At the r2SCAN+rVV10 level, the (112) surface of Cs4TlSbCl12 [I41/amd] (ending in Cs2Cl6 over TlSb) shows a surface relaxation Δz of the outer Cl atoms (relative to the slab center, outward positive) of 0.00 Å. At the r2SCAN level, a (100) slab of TiLaNaO4 [P4/nmm, #129] (TiLaNaO4 termination above TiLaNaO4) shows a surface relaxation Δz of the outer Na atoms (relative to the slab center, outward positive) of -0.34 Å, a surface relaxation Δz of the outer La atoms (relative to the slab center, outward positive) of -0.19 Å and a surface relaxation Δz of the outer Ti atoms (relative to the slab center, outward positive) of -0.07 Å. At the r2SCAN level, a (001) slab of GaCoPr [Pnma, #62] (Pr termination above Ga) shows a surface relaxation Δz of the outer Pr atoms (relative to the slab center, outward positive) of -0.25 Å. At the r2SCAN level, a (110) slab of GaHg2CuS4 [I-4, #82] (a half-occupied layer of CuHg termination above S) shows a surface relaxation Δz of the outer Cu atoms (relative to the slab center, outward positive) of -0.78 Å and a surface relaxation Δz of the outer Hg atoms (relative to the slab center, outward positive) of -0.76 Å. At the r2SCAN+U level, a (100) slab of NbTi3O8 [P2/m, #10] (a half-occupied layer of O termination above a half-occupied layer of Ti, a half-occupied layer of O and O) shows a surface relaxation Δz of the outer O atoms (relative to the slab center, outward positive) of 0.12 Å. According to r2SCAN, the (011) surface of Mo2CoB2 [Immm] (ending in half a plane of Co over MoB) has a surface relaxation Δz of the outer Co atoms (relative to the slab center, outward positive) of -0.18 Å. According to r2SCAN, a (010) slab of ordered GeSe0.75S0.25 [Pmn2_1, #31] (Ge2Se2 termination above Ge2SeS) has a surface relaxation Δz of the outer Se atoms (relative to the slab center, outward positive) of -0.17 Å and a surface relaxation Δz of the outer Ge atoms (relative to the slab center, outward positive) of -0.31 Å. According to r2SCAN, a (011) slab of AgCu7 [Pmmm, #47] (a half-occupied layer of Cu termination above Cu, Cu, Cu and Ag) has a surface relaxation Δz of the outer Cu atoms (relative to the slab center, outward positive) of -0.18 Å. At the r2SCAN level, a (010) slab of Al2CuSi2O7F2 [Pnma, #62] (F termination above Al) shows a surface relaxation Δz of the outer F atoms (relative to the slab center, outward positive) of 1.02 Å. According to r2SCAN, a (110) slab of β′-ZnAg (ZnAg termination above ZnAg) has a surface relaxation Δz of the outer Ag atoms (relative to the slab center, outward positive) of 0.02 Å and a surface relaxation Δz of the outer Zn atoms (relative to the slab center, outward positive) of 0.03 Å. According to r2SCAN, the (011) surface of Sc2Ge3 [Immm] (ending in half a plane of Ge over Sc) has a surface relaxation Δz of the outer Ge atoms (relative to the slab center, outward positive) of -0.61 Å. According to r2SCAN, a (112) slab of AgPdS2O8 [C2/m, #12] (O termination above O) has a surface relaxation Δz of the outer O atoms (relative to the slab center, outward positive) of -0.76 Å. According to r2SCAN, the (001) surface of K3Cu2F7 [I4/mmm] (ending in F over K) has a surface relaxation Δz of the outer F atoms (relative to the slab center, outward positive) of -0.01 Å. At the r2SCAN level, a (010) slab of MoNb3O8 [Cm, #8] (MoNb3O8 termination above MoNb3O8) shows a surface relaxation Δz of the outer Nb atoms (relative to the slab center, outward positive) of -0.15 Å and a surface relaxation Δz of the outer Mo atoms (relative to the slab center, outward positive) of -0.09 Å. According to r2SCAN+rVV10, a (001) slab of monopotassium cyanamide [P2_12_12_1, #19] (H termination above CNH) has a surface relaxation Δz of the outer H atoms (relative to the slab center, outward positive) of 0.68 Å. According to r2SCAN, a (1-11) slab of triclinic disilver dimolybdate (O termination above Ag) has a surface relaxation Δz of the outer O atoms (relative to the slab center, outward positive) of -0.18 Å.